crystal; space group; theory; ΔE_f [eV per atom]
Ba2ThMn2As4; R-3m; r2SCAN meta-GGA; -1.21